Simulation summary

Calculations on Sr2VReO6 (Fm-3m, #225) with AM05 yield a heat of formation of -2.40 eV atom⁻¹.
Calculations on PbAs2Ta2O9 (I4/mmm, #139) with MACE-MPA-0 (machine-learned potential) yield a cell volume per atom of 13.5 Å³/atom.
With DFT-PBE, we obtain for Al3P2As (Pmm2, #25) (+3.6% shear, axes [001] and [100]) (remark: without LO-TO splitting) a maximum zone-center phonon frequency (no LO-TO splitting) of 439 1/cm.
With PET-MAD-S 1.6 (machine-learned potential), we obtain for Y2F3Cl3 (P-6m2) a frequency of the lowest Γ-point optical mode (negative values denote imaginary frequencies) of -149.4 1/cm.